compound  space group  theory  remark  ΔH_mix relative to YInGa2O6 (R3) and YInAl2O6 (R3) [meV per atom]
YInAlGaO6  #146  GGA-PBE  doubtful: it includes the strain energy of another functional's geometry  -2.664